Calculated properties

When the reaction Mo(N(CH3)2)4* → Mo(N(CH3)2)3* + N(CH3)2* on Si-terminated tetragonal MoSi2(112) precovered with 15.7 Si per nm² (surface cell area 1.65 nm²) is calculated with RPBE//rev-vdW-DF2 (remark: the barrier may be too high, as the path starts above the reactants' lowest state; the search may have missed a lower arrangement of the layer; the layer is metastable), the E_a,app (from the gas-phase reactant) is 0.26 eV.
We ran DLPNO-CCSD(T)/CBS//B3LYP-D4 plus ωB97M-V/SMD solvation on the aqueous reaction H2O + In(OH)2(SbH2)(H2O) → In(OH)3(H2O) + SbH3 (undissociated molecules at 1 mol/L in pure water, no explicit solvent) (remark: checked against only a few measurements) and found that its Gibbs free energy change for the reaction at 25 °C is 53.3 kJ mol⁻¹.
We ran PBEsol ΔSCF on r2SCAN+rVV10 geometries on a surface O atom (bonded to Si, and to Si of the adsorbate; 0.4 Å below the adsorbate-free surface's top heavy atom) beside the adsorbed product of the step O-H* + SiH2(NHtBu)2 → O-SiH2(NHtBu)* + tBuNH2 on am-SiO₂ with a surface OH concentration of 4.1 per nm² (0.69 nm⁻² coverage) (remark: its lab check passed, but had no case like this; one small patch, and a learned potential made the glass; the surface is metastable, as it has a lower form; the product may have lower forms) and found that its O 1s BE (vs. E_vac of the adsorbate-free surface, one-point calibration to experiment) is 538.03 eV and its ΔBE(O 1s) vs. the substrate peak is -0.13 eV.
We ran transition-state theory on HSE06-D3(BJ)//r2SCAN+rVV10 with a CCSD(T) cluster correction on the etch step (*Ge)SiCl3 + Cl(g) → *Ge• + SiCl4(g) (Cl• breaking the last Si-Ge back bond, from the Si side; once the site has reacted with 2 Cl2; Ge in place of two of the site's Si neighbours) on Cl-terminated Si(100)-(2×1), one Cl per dimer atom (1.18 nm² surface cell) (remark: this method missed its lab check on barriers; includes the strain of a crowded layer; semilocal DFT tends to lower or remove radicals' barriers; without the halogen atom's spin-orbit coupling) and found that its log10 r (r in s⁻¹ per free site) from the gas phase at 1 Torr, 25 °C is -3.5, its log10 r (r in s⁻¹ per free site) from the gas phase at 1 Torr, 250 °C is 0.0 and its log10 r (r in s⁻¹ per free site) from the gas phase at 1 Torr, 600 °C is 1.9.
We ran CCSD(T)//ωB97X-D3(BJ) on the gas-phase ion-pair formation e⁻ + TeH(OEt) → TeH⁻ + OEt⁺ (rearranged) + e⁻ (remark: not checked against measurements) and found that its thermochemical threshold E_th(0 K) is 6.40 eV.
We ran dielectric-dependent range-separated hybrid r2SCAN on an adatom of O on free-standing puckered monolayer GeS (remark: a charge is only barely stable) and found that its stable charge state at midgap Fermi level is 0.00 e, its highest thermodynamically stable charge state is 2 e and its most negative stable charge state is -2 e.
When an ordered monolayer of the phosphonic acid C8H19O3P (R-PO(OH)2 → RPO3H* + H*, R = octyl, H* on a surface anion) on clean α-Al₂O₃(0001) surface (surface density 3.41 molecules per nm², 2 in each cell) is calculated with rev-vdW-DF2 (remark: this kind of calculation missed its lab check; such changes were mostly too negative; protons moved, so the layer isn't quite the equation's product; includes a rearrangement of the surface), the coating-induced vacuum level shift without band bending is 0.30 eV.
When gaseous InHF2 is calculated with rev-vdW-DF2//r2SCAN+rVV10 (remark: only r2SCAN+rVV10 has a lab check's verdict), the E_dim per dimer (negative = bound) is -1.86 eV.
We ran HSE06 hybrid DFT on (Ga, Lu)-codoped w-AlN with Ga on 16.7% and Lu on 16.7% of cation sites (fully relaxed, single Al₃₂Ga₈Lu₈N₄₈ SQS, single domain) (remark: the same calculation in r2SCAN+rVV10 missed its lab check) and found that its 33 component of the piezoelectric strain tensor d is 8.8 pm/V, its 31 component of the piezoelectric strain tensor d is -3.6 pm/V, its 15 component of the piezoelectric strain tensor d is -3.3 pm/V and its effective piezoelectric coefficient d33,f of a clamped film along c is 5.86 pm/V.
We ran HSE06 hybrid DFT on an As-for-Si substitution in 4H-SiC (Wyckoff 2a site with 4 C neighbours, mean distance 1.88 Å, chemical potentials set to the elemental phases) (remark: not checked against measurements) and found that its formation energy ΔE_f with the Fermi level at the center of the bandgap is 2.26 eV, its most stable charge state with the Fermi level at midgap is 1 e and its formation energy E_f of the defect with charge +1 for a Fermi level at the top of the valence band is 0.69 eV.
When the reaction SiH3(NiPr2) → SiH2(NiPr2)* + H* (SiH3(NiPr2) = (diisopropylamino)silane) at a full inhibitor layer of (dimethylamino)trimethylsilane (bound by SiMe3(NMe2) → SiC5H14N* + ½ H2; 2.0 per nm²), less one molecule per cell, on clean W(110) (1.48 nm² supercell, gas pressure 10 Pa) is calculated with transition-state theory on rev-vdW-DF2//r2SCAN+rVV10 (remark: not checked against measurements; with estimated vibrations), the Arrhenius activation energy referenced to the adsorbed state at 250 °C is 0.04 eV, the log10 k_fwd (k_fwd in s⁻¹, adsorbed reactant) at 250 °C is 12.6, the log10 k_r (reverse reaction, k_r in s⁻¹) at 250 °C is 9.2 and the log10 of the reactive sticking coefficient at 250 °C is 0.0.
We ran PBEsol on rescaled r2SCAN geometries on the O–vacancy complex in Cu in Fm3̄m, No. 225 (remark: not checked against measurements) and found that its log₁₀(N_vac/N_host) for a trapped O fraction of 0.5 at T = 100 °C is -14.8, its log₁₀(N_vac/N_host) for a trapped O fraction of 0.5 at T = 400 °C is -8.7 and its log₁₀(N_vac/N_host) for a trapped O fraction of 0.5 at T = 800 °C is -6.0.